Within PBEsol+D3(BJ), ZnMg₃S₂Se₂ in C2 (remark: doubtful: it includes the strain energy of another functional's geometry) is found to have a ΔE_mix vs. I4̄2d Mg₂SSe and I4̄2d Zn₂SSe of 10.21 meV atom⁻¹.